Calculations on Re2SSeTe2 (R3m, #160) with rVV10 yield a cell volume per atom of 23 Å³/atom.
Calculations on Cd4MnSe2Te3 (Imm2) with DFT-r2SCAN (remark: not the ground state) yield a cell volume per atom of 32 Å³/atom.
With DFT-r2SCAN, we obtain for La2In2SiGe3 (P3m1, #156) a cell volume per atom of 25 Å³/atom.
Calculations on HfZrInGa (P4mm) with SevenNet-l3i5 (machine-learned potential) (remark: doubtful: it relaxed to a cell whose proportions differ from the given one's by over 8%) yield a cell volume per atom of 20 Å³/atom.